Simulation summary

| formula | space group | theory | single-crystal elastic constant C11 [GPa] | single-crystal elastic constant C12 [GPa] | single-crystal elastic constant C13 [GPa] | single-crystal elastic constant C33 [GPa] | single-crystal elastic constant C44 [GPa] |
|---|---|---|---|---|---|---|---|
| AlN2P | R3m | DFT (PBEsol) | 137.4 | 247.5 | 74.22 | 326.7 | 85.11 |